Computed values

At the DFT (PBE) level, a neutral molybdenum vacancy (site 2 of 2) in ordered W$_{0.5}$Mo$_{0.5}$N (Cm) (24-atom supercell, referenced to the pure elements) (remark: doubtful: it includes the strain energy of another functional's geometry) shows a formation energy of -1.38 eV. At the DFT (PBEsol) level, a neutral iron vacancy in B20 FeSi (32-site supercell, μ_Fe at the Fe-rich limit) shows a formation energy of 1.45 eV. At the DFT (PBEsol) level, a neutral silicon vacancy (site 1 of 5) in Co$_3$Ni$_2$Si$_{10}$ (C2/m) (45-atom supercell, referenced to the pure elements) shows a formation energy of 2.64 eV. According to DFT (PBEsol), a neutral Ga-on-Se antisite in a sheet of Ga2TeSe (36-atom cell, from the pure elements) (remark: doubtful: it includes the strain energy of another functional's geometry) has a formation energy of 2.50 eV. At the PET-OMAD-S (machine-learned potential) level, a neutral silver vacancy in AuAg (R$\bar{3}$m) (32-site supercell, μ_Au at the Au-rich limit) shows a formation energy of 0.72 eV. At the PET-OMat-S (machine-learned potential) level, neutral hydrogen in an interstitial position in AlB2-type MnB$_2$ (24-site supercell, μ_Mn at the Mn-rich limit) shows a formation energy of 2.28 eV. According to DFT (r2SCAN), neutral hydrogen in an interstitial position in ordered In$_{0.5}$Ga$_{0.5}$P$_{0.5}$Sb$_{0.5}$ (P222$_1$) (32-atom supercell, referenced to the pure elements) (remark: doubtful) has a formation energy of 1.00 eV. At the r2SCAN+D4 level, a neutral indium vacancy in ordered In$_{0.5}$Ga$_{0.5}$S (P6$_3$mc) (referenced to the elemental phases, 32 atoms per supercell, biaxial ε$_∥$ = +1.5% in (0001)) (remark: doubtful: it includes the strain energy of another functional's geometry) shows a formation energy of 3.67 eV. According to DFT (PBEsol), a neutral N vacancy in In2NP (P3m1) (36-atom cell, from the pure elements) has a formation energy of 0.50 eV. At the DFT (PBEsol) level, a neutral tungsten vacancy in TiWCS (P$\bar{6}$m2) (32-atom supercell, referenced to the pure elements) shows a formation energy of 0.16 eV. According to PET-OMat-S (machine-learned potential), a neutral Ir vacancy in IrCo2 (Immm) (under +4.5% of biaxial strain in the (010) plane, 24-atom cell, Co-rich) has a formation energy of 2.02 eV. At the MACE-MPA-0+D3(BJ) (machine-learned potential) level, a neutral N interstitial in wurtzite AlN (P63mc) (48-atom cell, N-rich) shows a formation energy of 3.72 eV.